When Mo_{Ti} in monoclinic Pt7Ti [C2/m] (1 in 4) is calculated with r²SCAN, the lattice constant a is 5.559 Å, the lattice constant b is 5.559 Å, the lattice constant c is 8.351 Å, the mean distance from the doped site to its 12 nearest neighbours is 2.743 Å and the change in volume per atom is 0.196 %.
We ran r²SCAN on Cu_{Zn} (site 2 of 2) in tetragonal Zn3AgTi12 [P4/mmm] (1 in 6) and found that its lattice constant a is 4.011 Å, its lattice constant c is 16.10 Å, its mean distance from the doped site to its 12 nearest neighbours is 2.817 Å and its change in volume per atom is -0.384 %.
We ran HSE06 on Nb_{V} in monoclinic V2AgScO7 [C2] (1 in 6) and found that its lattice constant a is 7.351 Å, its lattice constant b is 8.645 Å, its lattice constant c is 4.988 Å, its mean distance from the doped site to its 4 nearest neighbours is 1.839 Å and its change in volume per atom is 1.616 %.
We ran r²SCAN on Pb_{Tl} in rhombohedral CoTlF6 [R-3] (1 in 4) and found that its lattice constant a is 5.130 Å, its lattice constant c is 14.28 Å, its mean distance from the doped site to its 6 nearest neighbours is 2.087 Å and its change in volume per atom is 0.995 %.
We ran PBEsol on Na_{Ca} (site 1 of 2) in monoclinic MoCaO4 [C2/m] (1 in 4) and found that its lattice constant a is 10.71 Å, its lattice constant b is 10.33 Å, its lattice constant c is 7.448 Å, its mean distance from the doped site to its 6 nearest neighbours is 2.417 Å and its change in volume per atom is 0.748 %.
When trigonal Al3NiRhIrZr3 [P3] is calculated with r²SCAN, the lattice constant a is 7.052 Å and the lattice constant c is 3.506 Å.
We ran r²SCAN on triclinic ZrHf2Sc8 [P-1] and found that its lattice constant a is 4.563 Å, its lattice constant b is 7.228 Å and its lattice constant c is 8.633 Å.
When Pb substituting for Ti in L12 TiAl3 [Pm-3m] (1 in 8) is calculated with r²SCAN, the lattice constant a is 4.004 Å, the mean distance from the doped site to its 12 nearest neighbours is 2.915 Å and the change in volume per atom is 3.696 %.
When P substituting for Se in TiNbSe [P4/nmm] (1 in 8) is calculated with r2SCAN+D3(BJ), the lattice constant a is 3.348 Å, the lattice constant c is 9.641 Å, the mean distance from the doped site to its 5 nearest neighbours is 2.496 Å and the change in volume per atom is -1.513 %.
When orthorhombic Ga5AgCa6 [Cmmm] is calculated with PBEsol, the lattice constant a is 5.105 Å, the lattice constant b is 15.33 Å, the lattice constant c is 7.256 Å, the density is 4.076 g/cm³, the mean distance to the nearest neighbour is 3.123 Å and the shortest distance between two atoms is 3.117 Å.
When K_{Ba} in cubic SnTiBa2O6 [Fm-3m] (1 in 8) is calculated with r²SCAN, the lattice constant a is 8.115 Å, the mean distance from the doped site to its 12 nearest neighbours is 2.892 Å and the change in volume per atom is -0.332 %.
When F_{O} (site 3 of 4) in monoclinic Ti2ZrCaO7 [C2] (1 in 21) is calculated with HSE06, the lattice constant a is 6.724 Å, the lattice constant b is 9.129 Å, the lattice constant c is 5.176 Å, the mean distance from the doped site to its 2 nearest neighbours is 2.108 Å and the change in volume per atom is 1.359 %.